Crystal & Space group & Case & Method & Remark & Distance from the Ir atom to its nearest neighbour, O (charge +3) [Å] & Displacement of the Ir atom from the lattice site (charge +3) [Å] & Distance from the Ir atom to its nearest neighbour, O (charge +2) [Å] & Displacement of the Ir atom from the lattice site (charge +2) [Å] & Distance from the Ir atom to its nearest neighbour, O (charge +1) [Å] & Displacement of the Ir atom from the lattice site (charge +1) [Å] \\
\hline
tetragonal TiBaO3 & P4mm & Ir-for-Ti substitution & HSE06 & the perfect host is probably unstable at 0 K & 1.85 & 0.18 & 1.87 & 0.17 & 1.89 & 0.17 \\